{"compound": "BaTl2", "space_group": "P63/mmc", "method": "r2SCAN meta-GGA", "bulk modulus B_0 [GPa]": 31}
{"compound": "orthorhombic NiO6PbSe2", "space_group": "No. 36", "method": "r²SCAN+U", "bulk modulus B_0 [GPa]": 68}
{"compound": "orthorhombic LaSnZr2", "space_group": "No. 63", "method": "r2SCAN meta-GGA", "bulk modulus B_0 [GPa]": 67}
{"compound": "rhombohedral La2NS", "space_group": "No. 166", "method": "r2SCAN meta-GGA", "bulk modulus B_0 [GPa]": 103}
{"compound": "Ba2FeV2O9", "space_group": "P21/m", "method": "r²SCAN+U", "bulk modulus B_0 [GPa]": 56}
{"compound": "CsNa2Be6(BO3)5", "space_group": "C2", "method": "r2SCAN meta-GGA", "bulk modulus B_0 [GPa]": 109}
{"compound": "trigonal CuF9Mn2", "space_group": "No. 164", "method": "r²SCAN+U", "bulk modulus B_0 [GPa]": 110}
{"compound": "Sr4Mg3Pd2", "space_group": "C2/m", "method": "r2SCAN meta-GGA", "bulk modulus B_0 [GPa]": 25}